First-principles data

* La2Ir9Al16 (space group Immm): r²SCAN C_abs/V of a small sphere in water (400–700 nm) 16 μm²/μm³, C_abs/V of a small sphere in water (700–1350 nm) 6.0 μm²/μm³
* Sr2Mg4Ge3Si (space group P-4m2): r²SCAN C_abs/V of a small sphere in water (400–700 nm) 9.5 μm²/μm³, C_abs/V of a small sphere in water (700–1350 nm) 11 μm²/μm³
* silver bismuth sulfide AgBi2S4 (space group Fd-3m): r²SCAN+rVV10 C_abs/V of a small sphere in water (400–700 nm) 5.5 μm²/μm³, C_abs/V of a small sphere in water (700–1350 nm) 3.2 μm²/μm³
* mercury palladium iridium oxide HgPdIr2O6 (space group Cmmm): r²SCAN C_abs/V of a small sphere in water (400–700 nm) 14 μm²/μm³, C_abs/V of a small sphere in water (700–1350 nm) 9.4 μm²/μm³
* Nb2PtSe4S2 (space group C2/m): r²SCAN+rVV10 C_abs/V of a small sphere in water (400–700 nm) 7.9 μm²/μm³, C_abs/V of a small sphere in water (700–1350 nm) 5.1 μm²/μm³
* dicopper sulfide (space group P2_1): r²SCAN C_abs/V of a small sphere in water (400–700 nm) 8.7 μm²/μm³, C_abs/V of a small sphere in water (700–1350 nm) 3.0 μm²/μm³
* YScPt4In2 intermetallic (space group P-6m2): r²SCAN C_abs/V of a small sphere in water (400–700 nm) 18 μm²/μm³, C_abs/V of a small sphere in water (700–1350 nm) 6.8 μm²/μm³
* Cr2FeNi9 intermetallic (space group P4/mmm): r²SCAN C_abs/V of a small sphere in water (400–700 nm) 11 μm²/μm³, C_abs/V of a small sphere in water (700–1350 nm) 3.5 μm²/μm³
* Zr2CBi (space group R-3m): r²SCAN C_abs/V of a small sphere in water (400–700 nm) 17 μm²/μm³, C_abs/V of a small sphere in water (700–1350 nm) 6.1 μm²/μm³
* HfZr2PdCu2Al3 (space group Amm2): r²SCAN C_abs/V of a small sphere in water (400–700 nm) 15 μm²/μm³, C_abs/V of a small sphere in water (700–1350 nm) 5.1 μm²/μm³
* strontium aluminum silicide Sr5Al5Si (space group P-6m2): r²SCAN C_abs/V of a small sphere in water (400–700 nm) 17 μm²/μm³, C_abs/V of a small sphere in water (700–1350 nm) 4.7 μm²/μm³
* Nb2NiSe2S4 (space group C2/m): r²SCAN+rVV10 C_abs/V of a small sphere in water (400–700 nm) 10 μm²/μm³, C_abs/V of a small sphere in water (700–1350 nm) 5.2 μm²/μm³